First-principles data

With Quantum ESPRESSO (PBE, charged gate), we obtain for Cl|Si1Ge2Si1|F at +2% strain with 25×10¹² electrons per cm² a Stark-induced change in the band gap of -13 meV, an applied gate bias of 1.59 V and a capacitance-equivalent thickness t_CET of 1.63 nm.